Simulation summary

ScNi₄Sb (space group F4̄3m, #216); r2SCAN+rVV10; formation energy per atom -0.36 eV atom⁻¹
WSn₂S₂Se₄ (space group P3m1, #156); DFT-PBEsol (remark: doubtful: it includes the strain energy of another functional's geometry); formation energy per atom -0.25 eV atom⁻¹
AlPtS₂ (space group R3̄m, #166); OFR2; formation energy per atom -0.61 eV atom⁻¹
Pb4SiGe3 (space group R3m); DFT-r2SCAN; formation energy per atom 0.31 eV atom⁻¹
Hg₆S₂Te₃Se (space group Cm, #8); DFT-HSE06; formation energy per atom -0.24 eV atom⁻¹
FePdP (space group P4/nmm, #129); DFT-r2SCAN; formation energy per atom -0.39 eV atom⁻¹
LaY2Ga (space group P4/mmm); rev-vdW-DF2; formation energy per atom -0.32 eV atom⁻¹
La₆Sn₃O₂ (space group I4/mmm, #139); DFT-PBEsol; formation energy per atom -1.55 eV atom⁻¹
Cd2BeSeTe2 (space group P3m1); revTPSS; formation energy per atom -0.39 eV atom⁻¹
Cd₅HgSe₃Te₃ (space group P3m1, #156); r2SCAN+D4; formation energy per atom -0.55 eV atom⁻¹
Ga₇P₃As₂Sb₂ (space group R3m, #160); PET-OMat-S (machine-learned potential); formation energy per atom -0.26 eV atom⁻¹
AsGaO2S (space group P4mm); r2SCAN+D3(BJ); formation energy per atom -1.07 eV atom⁻¹
TiRh (space group Cmcm, #63); r2SCAN+SOC; formation energy per atom -0.81 eV atom⁻¹ [experimental value: TiRh (phase not stated): formation enthalpy -143 kJ/mol (calorimetry at 1400 K, high-temperature mixing calorimetry)]
VW2S4 (space group C2/m); optB88-vdW (remark: doubtful: it includes the strain energy of another functional's geometry); formation energy per atom -0.78 eV atom⁻¹
CuCrSe2 (space group R3m); DFT-PBEsol; formation energy per atom -0.32 eV atom⁻¹
Ti₇NbC₄ (space group R3m, #160); DFT-r2SCAN; formation energy per atom -0.76 eV atom⁻¹
MgAg₂SiSSe₃ (space group Cm, #8); BLYP; formation energy per atom -0.61 eV atom⁻¹
Ta₃TiW₄ (space group Cmmm, #65); DFT-PBEsol; formation energy per atom -0.05 eV atom⁻¹
In₂Al₂AsBi₃ (space group R3m, #160); optB88-vdW; formation energy per atom -0.04 eV atom⁻¹
RbAg₂RhF₆ (space group R3̄, #148); SevenNet-l3i5 (machine-learned potential); formation energy per atom -1.63 eV atom⁻¹
antiperovskite Sc₃AlC (space group Pm3̄m, #221); MS2; formation energy per atom -0.64 eV atom⁻¹
RuRhPt₄Al₆ (space group I4/mmm, #139); SCAN; formation energy per atom -1.18 eV atom⁻¹
Sc₄RuAg₃ (space group P4/mmm, #123); PET-OMat-S (machine-learned potential); formation energy per atom -0.39 eV atom⁻¹
Al4GaP4As (space group Imm2); DFT-r2SCAN; formation energy per atom -0.68 eV atom⁻¹
Ba₂YSbO₆ (space group R3̄, #148); GAM; formation energy per atom -2.41 eV atom⁻¹
ScInCaSe₃ (space group Cmcm, #63); MACE-MPA-0 (machine-learned potential); formation energy per atom -1.28 eV atom⁻¹
Rh₅Cu (space group P4/mmm, #123); PET-OMat-S (machine-learned potential); formation energy per atom 0.03 eV atom⁻¹
PtTeBr₂ (space group P2₁/m, #11); rVV10; formation energy per atom -0.53 eV atom⁻¹
TaPt (space group P4/nmm, #129); DFT-HSE06; formation energy per atom -0.78 eV atom⁻¹
LiIrS₂ (space group P6₃/mmc, #194); TPSS (remark: doubtful: it includes the strain energy of another functional's geometry); formation energy per atom -0.60 eV atom⁻¹
Ti₃Bi₂ (space group R3̄m, #166); DFT-r2SCAN; formation energy per atom -0.23 eV atom⁻¹
ZnCdPb₂P₃As (space group P1, #1); DFT-PBEsol; formation energy per atom 0.07 eV atom⁻¹